Calculated properties

r2SCAN+rVV10 run on C7H12Cl6N6O6 (No. 5) finished: elastic constant C11 = 18.9 GPa, elastic constant C12 = 12.3 GPa, elastic constant C13 = 15.5 GPa, elastic constant C22 = 59.4 GPa, elastic constant C23 = 20.8 GPa, elastic constant C33 = 29.8 GPa
r2SCAN+rVV10 run on MgPt3O8 (No. 166) finished: mean atomic volume = 11.6 Å³/atom
r²SCAN run on Sc3PdIn3Ge2 (No. 189) finished: unscreened plasma energy of the conduction electrons = 3.04 eV, minimum Drude plasma frequency over polarization directions = 2.49 eV, position of the lowest plasmon resonance = 13.88 eV, solar absorptance of an opaque sample = 47 %, VLT (10 nm film) = 20 %, width of the hyperbolic frequency range = 0.00 eV
r2SCAN+rVV10 run on CrTi3S8 (R-3m) finished: K0 = 39 GPa